When α-Sn in Fd-3m (-1% biaxial strain in the (110) plane) is calculated with GFN1-xTB (tight binding), the energy relative to the unstrained cell is 2.082 meV/atom and the mean in-plane stress, positive in tension is -0.943 GPa.
We ran TM on ordered Hf1.5Ti0.5Pd in P4mm, #99 (-2.4% (001) biaxial strain) (remark: doubtful) and found that its energy relative to the unstrained cell is 7.155 meV/atom.
We ran PET-MAD-S 1.6 (machine-learned potential) on AlCa3Ga2NbO14Si2 in C2, #5 (uniaxial strain ε = -0.5% along [100]) and found that its energy relative to the unstrained cell is 0.111 meV/atom and its uniaxial stress, positive in tension is -0.575 GPa.
When Na3Ag3Sb2 in R-3m (+2% uniaxial strain along [0001], other dimensions held) is calculated with DFT-LDA, the energy relative to the unstrained cell is 1.389 meV/atom and the uniaxial stress, positive in tension is 0.989 GPa.
We ran GGA-PBEsol on wurtzite cadmium sulphide (uniaxial strain ε = -1% along [11-20]) and found that its energy relative to the unstrained cell is 0.443 meV/atom and its uniaxial stress, positive in tension is -0.501 GPa.
When silicon ditelluride (SiTe2) in I-42d, #122 (uniaxial strain ε = +1.6% along [001]) is calculated with PET-OMat-S (machine-learned potential), the energy relative to the unstrained cell is 0.249 meV/atom and the uniaxial stress, positive in tension is 0.134 GPa.
When barium disulfide (BaS2) in Immm, #71 (+3.6% (010) biaxial strain) is calculated with WC, the energy relative to the unstrained cell is 17.54 meV/atom and the mean in-plane stress, positive in tension is 2.463 GPa.
We ran PET-OMat-S (machine-learned potential) on rock salt magnesium telluride (+1.5% biaxial strain in (001), no Poisson relaxation) and found that its energy relative to the unstrained cell is 3.975 meV/atom and its mean in-plane stress, positive in tension is 1.515 GPa.
When BIn3N3P in P3m1, #156 (-1% (11-20) biaxial strain) is calculated with MACE-MPA-0 (machine-learned potential), the energy relative to the unstrained cell is 1.617 meV/atom and the mean in-plane stress, positive in tension is -1.685 GPa.
When Al2AsIn2P3 in R3m, #160 (uniaxial strain ε = -1% along [0001]) is calculated with GFN1-xTB (tight binding), the energy relative to the unstrained cell is 0.578 meV/atom and the uniaxial stress, positive in tension is -0.763 GPa.
When silver aluminium selenide (AgAlSe2) in P3m1, #156 (-1% (0001) biaxial strain) is calculated with r²SCAN, the energy relative to the unstrained cell is 1.873 meV/atom and the mean in-plane stress, positive in tension is -1.382 GPa.
We ran MS1 on Mg6TiO8 (magnesium titanium oxide) in Fm-3m, #225 (uniaxial strain ε = -0.75% along [001]) and found that its energy relative to the unstrained cell is 0.410 meV/atom and its uniaxial stress, positive in tension is -1.570 GPa.
We ran r²SCAN on Hf3SnO8 (hafnium tin oxide) in I-42m, #121 (+3.6% biaxial strain in (001), no Poisson relaxation) and found that its energy relative to the unstrained cell is 50.60 meV/atom and its mean in-plane stress, positive in tension is 18.63 GPa.
When Hg4SSeTe2 in I-42m (-2.4% uniaxial strain along [110]) is calculated with GGA-PBEsol, the energy relative to the unstrained cell is 2.322 meV/atom and the uniaxial stress, positive in tension is -1.011 GPa.
When In4Ga3P3As4 in R3m (+3% uniaxial strain along [0001]) is calculated with PET-OMat-S (machine-learned potential), the energy relative to the unstrained cell is 7.413 meV/atom and the uniaxial stress, positive in tension is 3.060 GPa.
When hexagonal close-packed aluminum (uniaxial strain ε = +1.6% along [0001]) is calculated with SevenNet-0 (machine-learned potential), the energy relative to the unstrained cell is 0.629 meV/atom and the uniaxial stress, positive in tension is 0.758 GPa.
We ran PET-OMat-S (machine-learned potential) on GeSb2Se2Te2 in R-3m, #166 (-1% (10-10) biaxial strain) and found that its energy relative to the unstrained cell is 1.106 meV/atom and its mean in-plane stress, positive in tension is -0.598 GPa.
We ran r2SCAN+D3(BJ) on Cu2MgS4Si in I-42m, #121 (+2.25% biaxial strain in (001), no Poisson relaxation) and found that its energy relative to the unstrained cell is 10.57 meV/atom and its mean in-plane stress, positive in tension is 3.916 GPa.
We ran MACE-MPA-0 (machine-learned potential) on GeSe3Sn2 in P3m1, #156 (-1.6% (11-20) biaxial strain) (remark: doubtful) and found that its energy relative to the unstrained cell is 3.574 meV/atom and its mean in-plane stress, positive in tension is -1.402 GPa.
We ran PET-MAD-S 1.6 (machine-learned potential) on magnesium selenide (MgSe) in P42/mnm, #136 (shear strain of +2.25% between the [001] and [110] directions) and found that its energy relative to the unstrained cell is 0.655 meV/atom and its shear stress is 0.328 GPa.
When MgO in Fm-3m (+0.75% uniaxial strain along [111]) is calculated with WC, the energy relative to the unstrained cell is 0.533 meV/atom and the uniaxial stress, positive in tension is 2.478 GPa.
We ran PET-OMAD-S (machine-learned potential) on RbCdClBr2 in P21/m (-0.75% biaxial strain in the (001) plane) and found that its energy relative to the unstrained cell is 0.217 meV/atom and its mean in-plane stress, positive in tension is -0.146 GPa.
When Y3GaN (yttrium gallium nitride) in Pm-3m, #221 (uniaxial strain ε = -0.8% along [001]) is calculated with MACE-MPA-0 (machine-learned potential), the energy relative to the unstrained cell is 0.646 meV/atom and the uniaxial stress, positive in tension is -1.220 GPa.
When Cd3MgSeTe3 in R3m, #160 (shear strain of +3.6% between the [11-20] and [0001] directions) is calculated with r²SCAN, the energy relative to the unstrained cell is 1.670 meV/atom and the shear stress is 0.450 GPa.
When A15 Nb3Ge in Pm-3n (-1.5% uniaxial strain along [110]) is calculated with SevenNet-l3i5 (machine-learned potential), the energy relative to the unstrained cell is 2.201 meV/atom and the uniaxial stress, positive in tension is -2.716 GPa.
When In4AsPSb2 in Cm (+2.4% shear strain between [010] and [100]) is calculated with GGA-PBEsol, the energy relative to the unstrained cell is 1.001 meV/atom and the shear stress is 0.440 GPa.
When ordered BaSe0.25Te0.75 in Cmmm, #65 (+1.6% (001) biaxial strain) is calculated with SevenNet-0 (machine-learned potential), the energy relative to the unstrained cell is 1.153 meV/atom and the mean in-plane stress, positive in tension is 0.270 GPa.
When skippenite (Bi2Se2Te) in R-3m, #166 (+1.5% biaxial strain in (0001), no Poisson relaxation) is calculated with PET-OMat-S+D3(BJ) (machine-learned potential), the energy relative to the unstrained cell is 3.755 meV/atom and the mean in-plane stress, positive in tension is 1.272 GPa.
When AlAs4In4P in Imm2, #44 (uniaxial strain ε = +2% along [100]) is calculated with r²SCAN, the energy relative to the unstrained cell is 2.829 meV/atom and the uniaxial stress, positive in tension is 1.684 GPa.
We ran HSE on intermetallic MnCuZn6 in P4/mmm, #123 (-1% (001) biaxial strain) (remark: doubtful) and found that its energy relative to the unstrained cell is 0.856 meV/atom.
When LuNi2Si2 in I4/mmm (-2% uniaxial strain along [100]) is calculated with PET-OMat-S (machine-learned potential), the energy relative to the unstrained cell is 3.147 meV/atom and the uniaxial stress, positive in tension is -3.399 GPa.
When HgGeS in P3m1 (-2.4% biaxial strain in the (0001) plane) is calculated with r2SCAN+rVV10, the energy relative to the unstrained cell is 6.940 meV/atom and the mean in-plane stress, positive in tension is -1.976 GPa.